Calculated properties

SevenNet-0 (machine-learned potential) run on NaLaHf2O6 in I-42m, (110) biaxial strain, ε = -1% finished: average volume per atom = 13.3 Å^3/atom
r²SCAN+D3(BJ) run on YSc2AlN4 in I4/mmm finished: C13 = 128.0 GPa, C33 = 457.2 GPa, C44 = 157.2 GPa, Poisson's ratio from the Hill-averaged bulk and shear moduli = 0.212, longitudinal sound velocity vl (polycrystalline) = 9.251 km s⁻¹, polycrystalline transverse sound velocity = 5.595 km s⁻¹